Simulation summary

rhombohedral AlCu₄Pt₂ (R3m) by PET-OMat-S (machine-learned potential) → polycrystalline shear modulus in the Voigt-Reuss-Hill approximation 51.45 GPa, isotropic Young's modulus in the Voigt–Reuss–Hill (VRH) scheme 139.1 GPa, stiffness matrix element C11 248.1 GPa, stiffness matrix element C12 112.6 GPa, stiffness matrix element C13 106.3 GPa, stiffness matrix element C33 260.1 GPa
MgMn3SSe3 (P3m1) by PBEsol → lowest Γ-point phonon frequency excluding acoustic modes (imaginary reported as negative) 29.12 cm^-1
LaCoSb (I41md), on the lattice of LaCoAs by r2SCAN+rVV10 → computed bandgap energy 0.00 eV
rhombohedral C₂CaF₆O₆S₂ (R3̄) by GW (G0W0 from HSE06) → computed direct band gap 10.86 eV
orthorhombic Pb₂S₃Sn (Pmmn) by PET-OMAD-S (machine-learned potential) → E_f -0.52 eV/atom
tetragonal Br₆K₂LiSc (P4/mcc) by r2SCAN (remark: doubtful) → electron effective mass m* 2.64 m_0
tetragonal CuPd₂Ta (I4/mmm) by PET-OMat-S (machine-learned potential) → E_f -0.32 eV/atom
pyrochlore Lu₂O₇V₂ (Fd3̄m), ferromagnetic order by r2SCAN+rVV10 (remark: doubtful: it includes the strain energy of another functional's geometry) → E_f -3.31 eV/atom
GaAl4N2P3 (I-4m2), +1% uniaxial strain along [001] by vdW-DF-cx → strain energy per atom 0.393 meV/atom, axial stress under uniaxial loading (tensile positive) 0.738 GPa
tetragonal HgMg₄S₅ (I4̄), uniaxial ε_[110] = +4.5%, ε⊥ = 0 by HSE06 → average nearest-neighbor distance 2.488 Å, shortest center-to-vertex distance in the Hg coordination polyhedron 2.596 Å, first-shell Hg bond distance (max.) 2.607 Å
NbAu2Co (P4/mmm) by PBEsol → net spin moment 0.42 μ_B/atom
hexagonal AlFe₄GaN₂ (P6̄m2) by PET-OMat-S (machine-learned potential) → bulk modulus B 147 GPa
rhombohedral PbTe₂Zn (R3m), under biaxial strain of -1% in the (0001) plane by rVV10 → cell volume per atom 35.4 Å³ per atom
monoclinic Pb₅S₃Se₂SnTe (Cm) by LAK (remark: doubtful: it includes the strain energy of another functional's geometry) → E_f -0.61 eV/atom
tetragonal FeO₃Sc (P4mm) by rev-vdW-DF2 → strong-absorption onset (α = 10 μm⁻¹) 1.557 eV, R(589 nm) 22.95 %, refractive index n (λ = 589 nm) 2.688, imaginary refractive index (589 nm) 0.593, refractive index n (λ = 193 nm) 1.880, imaginary refractive index (193 nm) 1.306
GeSe3 (P21/m), +0.8% biaxial strain in the (001) plane by rev-vdW-DF2 → cell volume per atom 25.0 Å³ per atom
trigonal Ac₂Br₂Si (P3̄m1) by rev-vdW-DF2 → polycrystalline shear modulus in the Voigt-Reuss-Hill approximation 14.50 GPa, isotropic Young's modulus in the Voigt–Reuss–Hill (VRH) scheme 36.45 GPa, stiffness matrix element C11 63.80 GPa, stiffness matrix element C12 22.39 GPa, stiffness matrix element C13 16.89 GPa
Nb3Al2Mo4 (P-3m1) by HSE06 → density of states N(E) averaged over approximately EF ± 0.2 eV 0.438 states/eV per atom
monoclinic CaO₉Sr₂Zr₃ (Pm) by r2SCAN → cell volume per atom 13.6 Å³ per atom
trigonal CGe₃Sn₄ (P3m1), +1.8% shear, axes [0001] and [11̄00] by HSE06 (remark: doubtful) → density of states N(E) averaged over approximately EF ± 0.2 eV 0.094 states/eV per atom
tetragonal BaFGeSc (P4/nmm) by WC (remark: doubtful) → harmonic average of the effective mass of holes over crystal directions 1.004 m_0
LiAlSe2 (I-42d) by PBEsol → cell volume per atom 22.9 Å³ per atom
Ni3PtAg5 (Imm2), spins ferromagnetic by PBEsol → density of states N(E) averaged over approximately EF ± 0.4 eV 0.999 states/eV per atom, spin polarization ratio near the Fermi energy -32.52 %, largest atomic spin magnetic moment 0.397 μ_B
orthorhombic CoNiPtSi₃ (Pmm2), under biaxial strain of -0.5% in the (100) plane by PBEsol → density of states N(E) averaged over approximately EF ± 0.2 eV 0.551 states/eV per atom, strain energy per atom 0.232 meV/atom, average in-plane normal stress (+ tensile, − compressive) -0.472 GPa
orthorhombic Ta₁₁W (Cmmm) by r2SCAN → length of lattice vector a 4.660 Å, b 13.98 Å, unit-cell edge length c 6.591 Å, volumetric mass density 16.81 g cm⁻³, average nearest-neighbor distance 2.830 Å, shortest center-to-vertex distance in the W coordination polyhedron 2.810 Å
orthorhombic I₄InNa₂Tl (Imma) by LDA (remark: doubtful: it includes the strain energy of another functional's geometry) → E_f -1.18 eV/atom
orthorhombic CO₂ (Pnma) by r2SCAN+D3(BJ) → electron effective mass m* 0.75 m_0
orthorhombic Ni₂Pd₃Ru₄ (Immm) by MACE-MPA-0 (machine-learned potential) → polycrystalline shear modulus in the Voigt-Reuss-Hill approximation 94.29 GPa, isotropic Young's modulus in the Voigt–Reuss–Hill (VRH) scheme 245.1 GPa, Poisson's ratio (Hill) 0.300, longitudinal wave speed cL in a polycrystal 5.408 km/s, speed of sound (shear waves, polycrystal) 2.892 km/s, Debye temperature from elastic constants 401.3 K
orthorhombic B₄Nb₃Ti (Pmm2) by r2SCAN → cell volume per atom 11.2 Å³ per atom
rhombohedral AsLa₂N (R3̄m) by MACE-MPA-0+D3(BJ) (machine-learned potential) → energy difference ΔE with respect to the P4/mmm ordered configuration -249.2 meV/atom
tetragonal FOTi (P4₁2₁2), constrained to the VOF lattice by PBEsol+DMFT → maximum dynamically screened moment of a d shell in the paramagnetic state 0.967 μ_B, largest unscreened (instantaneous) d-shell local moment 1.283 μ_B
tetragonal NZn₂ (P4₂/mnm), constrained to the Co₂N lattice by PBEsol → R(589 nm) 16.88 %, refractive index n (λ = 589 nm) 1.321, imaginary refractive index (589 nm) 0.985, refractive index n (λ = 193 nm) 2.022, imaginary refractive index (193 nm) 1.142